Computed values

With DD-PBE0 on HSE06 geometries, we obtain for substitutional Ag on the Zr site (Ag<sub>Zr</sub>) in monoclinic ZrO<sub>2</sub> [No. 14] (charge 0, spin 1/2, about C1 symmetry, nucleus: Zr with 7 O at 2.05 to 2.29 Å, 2.12 Å from the atom with the most spin) (remark: a lower, rearranged state exists) a quadrupole coupling eQVzz/h of ⁹¹Zr of -17.4 MHz and a net spin on the atom (in its Voronoi cell) of -0.008 electrons. Calculations on an Y–Y defect pair (Y<sub>Hf</sub>–Y<sub>Zr</sub>) in ordered Hf<sub>0.5</sub>Zr<sub>0.5</sub>O<sub>2</sub> [No. 7] (polar orthorhombic phase, Hf and Zr in alternate (001) planes, charge -1, spin 1/2, about C1 symmetry, nucleus: Zr with 7 O at 1.98 to 2.26 Å, 3.09 Å from the atom with the most spin) with HSE06 (remark: this charge is never the stable one) yield a quadrupole coupling eQVzz/h of ⁹¹Zr of 26.1 MHz, a field-gradient asymmetry η of 0.48, a net spin on the atom (in its Voronoi cell) of -0.006 electrons, a net s spin on the atom (in its PAW sphere) of -0.001 electrons and a net d spin on the atom (in its PAW sphere) of -0.004 electrons.